First-principles data

Ag1 Au1 Pd1 Sn1 (P3m1) by SevenNet-0 (machine-learned potential) -> E$_{form}$ -0.08 eV atom⁻¹
Al1 La1 Pt1 Si2 (I4mm) by rev-vdW-DF2 (remark: doubtful: it includes the strain energy of another functional's geometry) -> E$_{form}$ -0.81 eV atom⁻¹
As4 B2 In3 P1 (Imm2) by MS1 (remark: doubtful: it includes the strain energy of another functional's geometry) -> E$_{form}$ 0.12 eV atom⁻¹
Cr1 Mn2 Ti1 Zr2 (Cmcm) by DFT (PBEsol) -> E$_{form}$ -0.14 eV atom⁻¹
Ga8N3P3Sb2 (Cm) by DFT-LDA (remark: doubtful: it includes the strain energy of another functional's geometry) -> E$_{form}$ -0.17 eV atom⁻¹
Al2 B1 Fe6 (P$\bar{6}$2m) by DFT-LDA (remark: doubtful: it includes the strain energy of another functional's geometry) -> E$_{form}$ -0.22 eV atom⁻¹
Ni1 Pd2 Pt3 Si4 (Amm2) by DFT-LDA (remark: doubtful: it includes the strain energy of another functional's geometry) -> E$_{form}$ -0.53 eV atom⁻¹
Lu4 O3 S1 Te3 (C2) by DFT-LDA (remark: doubtful: it includes the strain energy of another functional's geometry) -> E$_{form}$ -2.39 eV atom⁻¹
Ag8 Cu1 (P$\bar{1}$) by r2SCAN+D3(BJ)-ATM (remark: doubtful: it includes the strain energy of another functional's geometry) -> E$_{form}$ 0.05 eV atom⁻¹
Fr2 Mg1 S1 Se1 (Ima2) by SCAN (remark: doubtful: it includes the strain energy of another functional's geometry) -> E$_{form}$ -1.44 eV atom⁻¹
As1 Bi1 Ca2 Cd1 (Cmc2$_{1}$) by r2SCAN meta-GGA -> E$_{form}$ -0.96 eV atom⁻¹
ZrMn6Ge6 (P6/mmm) by r2SCAN meta-GGA -> E$_{form}$ -0.29 eV atom⁻¹
Ba2 Nb2 O8 Sr1 (R$\bar{3}$m) by SevenNet-l3i5+D3(BJ) (machine-learned potential) -> E$_{form}$ -2.86 eV atom⁻¹
Cu1 Pt1 Ta1 Zn1 (F$\bar{4}$3m) by AM05 (remark: doubtful: it includes the strain energy of another functional's geometry) -> E$_{form}$ -0.30 eV atom⁻¹
B2 C1 S1 (I$\bar{4}$2d) by MACE-MPA-0+D3(BJ) (machine-learned potential) -> E$_{form}$ -0.18 eV atom⁻¹
Fe4 Ge2 Yb1 (P4$_{2}$/mnm) by rMS-RPBEl (remark: doubtful: it includes the strain energy of another functional's geometry) -> E$_{form}$ -0.19 eV atom⁻¹
Al2 Co3 Cu2 (R3m) by r2SCAN meta-GGA -> E$_{form}$ 0.08 eV atom⁻¹
Ca2MgPd2 (Immm) by SCAN+rVV10 (remark: doubtful: it includes the strain energy of another functional's geometry) -> E$_{form}$ -0.71 eV atom⁻¹
Pt3NiAl5 (P3m1) by MS-B86bl (remark: doubtful: it includes the strain energy of another functional's geometry) -> E$_{form}$ -0.75 eV atom⁻¹
Co1 Ge1 Sn1 (F$\bar{4}$3m) by r2SCAN+rVV10 -> E$_{form}$ 0.03 eV atom⁻¹
Hf1 Ni4 Si4 Ti3 (P$\bar{4}$3m) by MACE-MPA-0 (machine-learned potential) -> E$_{form}$ -0.72 eV atom⁻¹
Al2 Ba3 O9 Ti1 (P$\bar{3}$m1) by WC (remark: doubtful: it includes the strain energy of another functional's geometry) -> E$_{form}$ -2.93 eV atom⁻¹
Co3 Fe1 Ta4 V4 (P422) by DFT (PBEsol) -> E$_{form}$ -0.13 eV atom⁻¹
Al1 As2 Ga3 Sb2 (Amm2) by DFT-LDA (remark: doubtful: it includes the strain energy of another functional's geometry) -> E$_{form}$ -0.13 eV atom⁻¹